Simulation summary

[r²SCAN] monoclinic HfO₂, Nb-for-Hf substitution (remark: the spin is unsure): Nb local moment for q = -2 (PAW sphere) = 0.89 Bohr magnetons